Within r²SCAN+rVV10, the etch step *RhBr + *Br → RhBr2(g) (the Rh is an adatom, and takes Br from the terrace) on Rh(111) with its terrace covered by 1.0 Br per nm² (0.99 nm² cell) (remark: not checked against measurements; r2SCAN+rVV10's magnetism here may be an artefact; the saddle may be that of another motion) is found to have an energy barrier of 0.12 eV and an activation energy of the reverse reaction, measured from the adsorbed products of 0.34 eV.
scission of CH3N(CH2)CHCHN(CH2)CH2* into CH3N(CH)CHCHN(CH2)CH2* and H* on the (100) face of the δ phase of Ni2Si terminated by Ni (axes b < a < c) was studied in harmonic transition-state theory on rev-vdW-DF2 (remark: this method missed its lab check on barriers), where its log10 of the forward rate constant in s⁻¹ at 200 °C equals 4.7, its log10 of the forward rate constant in s⁻¹ at 300 °C equals 6.1, its log10 of the forward rate constant in s⁻¹ at 400 °C equals 7.1 and its log10 of the reverse reaction rate per site in s⁻¹ at unit coverages and 300 °C equals 9.0.